Computed values

- ScBa3O in Pm-3m: WC (remark: without LO-TO splitting) top optical phonon 172 cm⁻¹
- InKI3 in R-3: N12 (remark: without LO-TO splitting) top optical phonon 111 cm⁻¹